Computed values

Compound, System, Method, Remark, Lower limit on log10 of the uptake rate on the bare Ge surface normalized to that on SiO2 at 600 °C, Upper limit on the base-10 logarithm of the ratio of precursor uptake rates on bare germanium versus SiO2 at 600 °C
bare buckled-dimer Ge(100)-p(2×2) vs a-SiO2 (4.1 OH/nm²), "initial uptake of Ge2H6 with no inhibitor, precursor at 10 Pa", transition-state theory on optB88-vdW//r2SCAN+rVV10 (no better than guessing on published processes), "r2SCAN+rVV10 missed its lab check on sticking probabilities; first steps on ideal surfaces, not a film's selectivity; one patch of a glass that a learned potential made; the limits are for a further step that takes 1 s or no time; the slab has a lower form; this approach missed its lab check on selectivity; uptake on bare Ge is rough", 3.9, 5.9